Simulation summary

Formula	Symmetry	observed	Functional	Result
La₃SiSb	Cmmm	-	r2SCAN+rVV10	density 6.12 g/cm³; energy above competing phases 36 meV/atom; cohesive energy 5.04 eV/atom; states at Fermi level 0.45 per eV per atom
InHfIr₂	I4/mmm	-	r²SCAN	density 16.73 g/cm³; energy above competing phases -9 meV/atom; cohesive energy 6.52 eV/atom; states at Fermi level 0.21 per eV per atom
FeAsS (iron sulfarsenide)	P2₁/c	density = 6.1 g/cm³ (arsenopyrite)	r²SCAN	density 6.34 g/cm³; energy above competing phases 5 meV/atom; cohesive energy 3.86 eV/atom
AlSc₂Y	Immm	-	r²SCAN	density 3.51 g/cm³; energy above competing phases 47 meV/atom; cohesive energy 4.18 eV/atom; states at Fermi level 1.03 per eV per atom
elpasolite ScNaCs₂F₆	-	-	r²SCAN	density 4.33 g/cm³; energy above competing phases -34 meV/atom; cohesive energy 4.76 eV/atom
franklinite (ZFO)	-	density = 5.34 g/cm³	r²SCAN	density 5.36 g/cm³; energy above competing phases 30 meV/atom; cohesive energy 4.81 eV/atom
Ti₃Zr₂Ge₄	P2₁/c	-	r²SCAN	density 6.67 g/cm³; energy above competing phases -81 meV/atom; cohesive energy 5.44 eV/atom; states at Fermi level 0.61 per eV per atom
Be₂MgSe₃	Fdd2	-	r²SCAN	density 3.88 g/cm³; energy above competing phases 53 meV/atom; cohesive energy 3.88 eV/atom